Computed values

[r²SCAN] intermetallic BaPtIn5 [#123]: intensity reflection coefficient at 450 nm = 61 %, intensity reflection coefficient at 550 nm = 67 %, intensity reflection coefficient at 633 nm = 72 %, intensity reflection coefficient at 650 nm = 72 %
[r²SCAN] TiTa2V2B6 [Cmmm]: shear modulus G = 239 GPa, tensile modulus = 559 GPa, Poisson's ratio = 0.17, calculated density = 8.96 g/cm3, hydrostatic bulk modulus = 284 GPa, elastic anisotropy index Aᵁ = 0.06
[r²SCAN] Mg5Al2Sn [I4/mcm]: ρλ product along the least favorable axis = 16.3 ×10⁻¹⁶ Ω m²
[r2SCAN + SOC] LiSrAlF6 (LiSAF) [#14]: SOC-induced valence-band spin splitting = 0.00 meV, coefficient α of the SOC-induced valence-band spin splitting = 0.00 eV Å, conduction-electron spin splitting = 0.00 meV, spin-splitting parameter α of the conduction band = 0.00 eV Å